Computed values

Within r2SCAN meta-GGA, the F_O–Al_Si pair in hafnon (HfSiO4) (in the q = 0 charge state) (remark: such values missed their lab check, which had only other elements; the frozen core may make Hf's shifts 10 to 20% too large) is found to have an initial-state ΔBE(Hf 4f) vs. defect-free crystal (single atom at r = 2.7 Å from defect center) of 0.07 eV, an initial-state ΔBE(Hf 4f) vs. defect-free crystal (single atom at r = 3.0 Å from defect center) of 0.26 eV, an initial-state ΔBE(Hf 4f) vs. defect-free crystal (single atom at r = 3.5 Å from defect center) of -0.22 eV and an initial-state Hf 4f BE shift vs. the perfect crystal (avg. of 2 atoms, 3.9 Å from defect center) of -0.23 eV.